DFT results

Formula  Case  Method  Remark  Change in the ferromagnetic slab's spin magnetic moment on monolayer formation [μB per molecule]
clean Ni(111)  ordered monolayer of the alkyne C20H38 (R-C≡CH → RCC* + ½ H2, R = octadecyl), coverage 4.81 molecules nm⁻², 1 per surface cell  optB88-vdW on rev-vdW-DF2 geometries  not checked against measurements; uncertain by about 0.2 μB  -1.5